DFT results

| Crystal | Symmetry | Method | Remark | Result |
|---|---|---|---|---|
| Mg(0001) (P6₃/mmc) deposited on SrAgP(101̄2) (P6₃/mmc), lattice match 2 | - | r²SCAN+rVV10 with HSE06 band edges | this method failed a lab check: a barrier's change between two metals on one substrate | electron barrier 0.742 eV; hole barrier 0.201 eV |
| TiSi₂(111) (Fddd) deposited on BaTe₂(100) (I4/mcm) | - | r²SCAN+rVV10 with HSE06 band edges | this method failed a lab check: a barrier's change between two metals on one substrate | electron barrier 0.951 eV; hole barrier 0.129 eV |
| 1L TiS₃ supported on Pt₃Sn(111) | - | r²SCAN+rVV10 | the sheet didn't stay whole | unrelaxed work of separation 1.51 J/m²; spacing 2.47 Å; work function of the contact 5.20 eV; change of vacuum level on adding the sheet -0.285 eV |
| P4/nmm LaCuOS(102) on Fm-3m NaCl(100) | - | r²SCAN+rVV10 | - | work of separation 0.671 J/m²; shortest distance across 2.27 Å; interface dipole 0.388 eV |
| Sb₂Te₃(0001) (R3̄m) on top of CaP(101̄0) (P6̄2m) | - | r²SCAN+rVV10 | - | work of separation 0.714 J/m²; shortest distance across 3.06 Å; interface dipole 1.30 eV |
| wurtzite cadmium(II) telluride | - | HSE06 with spin-orbit coupling where it matters, at 300 K | - | density-of-states mass of the holes in HSE06 0.57 mₑ |
| Bi₂MoO₆(110) (Pca2₁) on top of Si(100) (Fd3̄m), lattice match 2 | - | r²SCAN+rVV10 | - | work of separation 1.31 J/m²; shortest distance across 1.65 Å; interface dipole -0.670 eV |
| InSe(0001) (P6₃/mmc)/BaMg₂Sb₂(0001) (P3̄m1) heterojunction | - | r²SCAN+rVV10 with HSE06 band edges | - | valence offset (film less substrate) -1.26 eV; conduction offset (film less substrate) -1.30 eV |
| MgI₂(0001) (P3̄m1) on top of BaSiO₃(001) (P2₁2₁2₁) | - | r²SCAN+rVV10 | - | work of separation 0.252 J/m²; shortest distance across 3.31 Å; interface dipole -0.0174 eV |
| Au(100) (Fm3̄m) on top of In₂S₃(001) (I4₁/amd) | - | r²SCAN+rVV10 | - | shortest distance across 2.51 Å; interface dipole 0.115 eV |
| SrZrO₃(001) (Pnma) on top of LiAlGe(110) (F4̄3m) | - | r²SCAN+rVV10 | - | work of separation 1.82 J/m²; shortest distance across 1.85 Å; interface dipole -1.72 eV |
| Fm-3m Au(111) on Fd-3m ZnRh2O4(111) | - | r²SCAN+rVV10 with HSE06 band edges | this method failed a lab check: a barrier's change between two metals on one substrate | electron barrier 1.78 eV; hole barrier 1.15 eV |
| BiLa₃O₆ | P2₁/m, no. 11 | r2SCAN | - | formation energy -3.08 eV/atom |
| GaSb/Al0.0625Ga0.9375Sb on Al0.625Ga0.375Sb(001) | - | HSE06 + SOC | - | electron barrier from the first layer into the second 0.0193 eV; hole barrier from the first layer into the second 0.0355 eV; calculated first layer's gap 0.518 eV; calculated second layer's gap 0.573 eV |
| Fm-3m Co2MnGa(111) on P63/mmc Ti2AlN(0001) | - | r²SCAN+rVV10 | - | work of separation 4.95 J/m²; shortest distance across 2.07 Å; contact potential -0.823 eV |
| Fm-3m BaO(100) on Pnma Sr2Ge(001) | - | r²SCAN+rVV10 | - | work of separation 0.621 J/m²; shortest distance across 2.50 Å; interface dipole -1.48 eV |
| F-43m SiC(110) on Pnma YScO3(100) | - | r²SCAN+rVV10 | - | work of separation 2.97 J/m²; shortest distance across 1.69 Å; interface dipole 2.54 eV |
| Nb₃Si(110) (P4₂/n) on top of ScAl₃(111) (Pm3̄m) | - | r²SCAN+rVV10 | - | work of separation 3.70 J/m²; shortest distance across 2.77 Å; contact potential 0.267 eV |
| FeAs₂(010) (Pnnm)/InGaZnO₄(112̄0) (R3m) heterojunction | - | r²SCAN+rVV10 with HSE06 band edges | - | valence offset (film less substrate) 1.56 eV; conduction offset (film less substrate) -0.105 eV |
| MgTi₂O₅(001) (Cmcm) on top of MgI₂(0001) (P3̄m1) | - | r²SCAN+rVV10 | - | work of separation 0.281 J/m²; shortest distance across 3.22 Å; interface dipole 0.372 eV |
| Hf₅Si₃(101̄0) (P6₃/mcm) on top of CuAu₃(110) (Pm3̄m) | - | r²SCAN+rVV10 | - | work of separation 4.06 J/m²; shortest distance across 2.39 Å; contact potential -1.20 eV |
| NaN₃(011̄2) (R3̄m) on top of SnO₂(101) (P4₂/mnm) | - | r²SCAN+rVV10 | - | work of separation 0.734 J/m²; shortest distance across 2.24 Å; interface dipole -2.11 eV |
| GaN channel with an a-Nb₀.₅Si₀.₅O₁.₃₇N₀.₅₉ dielectric | - | dielectric-dependent PBE0 | a learned potential made the glass | calculated insulator gap 4.21 eV |
| LiO(112̄0) (P6₃/mmc)/CuAlSe₂(110) (I4̄2d) heterojunction, lattice match 2 | - | r²SCAN+rVV10 with HSE06 band edges | - | valence offset (film less substrate) -0.720 eV; conduction offset (film less substrate) 1.33 eV |